Computed values

formula & symmetry & case & functional & result \\
\hline
(010) Ti$_3$Se surface & Cmcm & 4.7-Å-thick slab & PBEsol & work function 3.88 eV \\
Nb$_3$Ru$_7$Ir$_2$ & P$\bar{4}$m2 & neutral vacancy on the Nb sublattice (next to 4 Ir and 8 Ru), 48-atom host supercell, chemical potentials taken from the elemental phases & MACE-MPA-0 (machine-learned potential) & defect formation energy 4.08 eV \\